With WC, we obtain for SnInNi (I4/mmm, #139) (same cell size and shape as NiAuSn) a density of states within about 0.2 eV of the Fermi energy of 0.358 states/eV per atom.